r2SCAN meta-GGA gives Co migration by the interstitial mechanism in cubic BAs (F-43m) (path: the lowest for long-range travel, charge 0) (remark: not checked against measurements) an activation energy for migration under hydrostatic strain, volume change -1.5% of 1.479 eV, an activation energy for migration under hydrostatic strain, volume change +1.5% of 1.369 eV, a minimum hopping barrier among orientations at ε_biaxial = -2% in the (001) plane of 1.533 eV, a minimum hopping barrier among orientations at ε_biaxial = +2% in the (001) plane of 1.302 eV, an activation energy for migration in the most favorable orientation, uniaxially stressed along [110] to -1% strain of 1.417 eV and an activation energy for migration in the most favorable orientation, uniaxially stressed along [110] to +1% strain of 1.371 eV.

r2SCAN meta-GGA predicts that Ta_i migration in rutile GeO2 (P4_2/mnm, #136) (path: the lowest for long-range travel along one line, charge +3) (remark: a rival form or path lies close; not checked against measurements) has an activation energy for migration under hydrostatic strain, volume change -1.5% of 2.822 eV, an activation energy for migration under hydrostatic strain, volume change +1.5% of 2.951 eV, a hopping barrier for (001) biaxial strain of -2% of 2.745 eV, a hopping barrier for (001) biaxial strain of +2% of 2.868 eV, an activation energy for migration in the most favorable orientation, uniaxially stressed along [100] to -1% strain of 2.833 eV and an activation energy for migration in the most favorable orientation, uniaxially stressed along [100] to +1% strain of 2.846 eV.

r2SCAN meta-GGA gives Pt_i migration in MgO (path: the lowest for long-range travel, charge +2) (remark: not checked against measurements) an activation energy for migration under hydrostatic strain, volume change -1.5% of 0.790 eV, an activation energy for migration under hydrostatic strain, volume change +1.5% of 0.817 eV, a minimum hopping barrier among orientations at ε_biaxial = -2% in the (001) plane of 0.881 eV, a minimum hopping barrier among orientations at ε_biaxial = +2% in the (001) plane of 1.295 eV, an activation energy for migration in the most favorable orientation, uniaxially stressed along [110] to -1% strain of 0.841 eV and an activation energy for migration in the most favorable orientation, uniaxially stressed along [110] to +1% strain of 0.909 eV.

r2SCAN meta-GGA predicts that the Hf–vacancy pair moving on the Y sublattice in bixbyite Y2O3 (path: the lowest for long-range travel, charge -2) (remark: a rival form or path lies close; not checked against measurements) has an activation energy for migration under hydrostatic strain, volume change -1.5% of 3.593 eV, an activation energy for migration under hydrostatic strain, volume change +1.5% of 3.404 eV, a minimum hopping barrier among orientations at ε_biaxial = -2% in the (001) plane of 3.383 eV, a minimum hopping barrier among orientations at ε_biaxial = +2% in the (001) plane of 2.995 eV, an activation energy for migration in the most favorable orientation, uniaxially stressed along [110] to -1% strain of 3.509 eV and an activation energy for migration in the most favorable orientation, uniaxially stressed along [110] to +1% strain of 3.409 eV.

r2SCAN meta-GGA predicts that He_i migration in theta-Al2O3 (path: the lowest for long-range travel along one line, charge 0) (remark: not checked against measurements) has an activation energy for migration under hydrostatic strain, volume change -1.5% of 0.897 eV, an activation energy for migration under hydrostatic strain, volume change +1.5% of 0.807 eV, a hopping barrier for (001) biaxial strain of +2% of 0.727 eV, a migration barrier Em, uniaxially stressed along [100] to -1% strain of 0.870 eV and a migration barrier Em, uniaxially stressed along [100] to +1% strain of 0.828 eV.

r2SCAN meta-GGA predicts that Au_i migration in tetragonal rutile SnO2 (path: the lowest for long-range travel along one line, charge +3) (remark: not checked against measurements) has an activation energy for migration under hydrostatic strain, volume change -1.5% of 0.797 eV, an activation energy for migration under hydrostatic strain, volume change +1.5% of 0.797 eV, a hopping barrier for (001) biaxial strain of -2% of 0.867 eV, a hopping barrier for (001) biaxial strain of +2% of 0.717 eV, an activation energy for migration in the most favorable orientation, uniaxially stressed along [100] to -1% strain of 0.836 eV and an activation energy for migration in the most favorable orientation, uniaxially stressed along [100] to +1% strain of 0.823 eV.

r2SCAN meta-GGA gives S migration by the vacancy mechanism in HfSiO4 (I41/amd) (path: the lowest for long-range travel, on O's site, paired with a vacancy of O, charge 0) (remark: a rival form or path lies close; not checked against measurements) an activation energy for migration under hydrostatic strain, volume change -1.5% of 4.079 eV, an activation energy for migration under hydrostatic strain, volume change +1.5% of 3.910 eV, a hopping barrier for (001) biaxial strain of -2% of 4.230 eV, a hopping barrier for (001) biaxial strain of +2% of 3.578 eV, an activation energy for migration in the most favorable orientation, uniaxially stressed along [100] to -1% strain of 3.980 eV and an activation energy for migration in the most favorable orientation, uniaxially stressed along [100] to +1% strain of 3.828 eV.

DFT (PBEsol) predicts that the vanadium–vacancy pair moving on the Ta sublattice in Ta (Im-3m, #229) (path: the lowest for long-range travel) (remark: a rival form or path lies close; this method missed its lab check) has an activation energy for migration under hydrostatic strain, volume change -1.5% of 1.002 eV, an activation energy for migration under hydrostatic strain, volume change +1.5% of 0.936 eV, a minimum hopping barrier among orientations at ε_biaxial = -2% in the (110) plane of 0.975 eV, a minimum hopping barrier among orientations at ε_biaxial = +2% in the (110) plane of 0.878 eV, an activation energy for migration in the most favorable orientation, uniaxially stressed along [100] to -1% strain of 0.973 eV and an activation energy for migration in the most favorable orientation, uniaxially stressed along [100] to +1% strain of 0.964 eV.

r2SCAN meta-GGA gives Zr_i migration in 3C-SiC (F-43m, #216) (path: the lowest for long-range travel, charge +2) (remark: a change of spin could lower the barrier; a rival form or path lies close; a doubtful electronic state; not checked against measurements) an activation energy for migration under hydrostatic strain, volume change -1.5% of 1.752 eV, an activation energy for migration under hydrostatic strain, volume change +1.5% of 1.631 eV, a minimum hopping barrier among orientations at ε_biaxial = -2% in the (001) plane of 1.854 eV, a minimum hopping barrier among orientations at ε_biaxial = +2% in the (001) plane of 1.737 eV, an activation energy for migration in the most favorable orientation, uniaxially stressed along [110] to -1% strain of 1.677 eV and an activation energy for migration in the most favorable orientation, uniaxially stressed along [110] to +1% strain of 1.695 eV.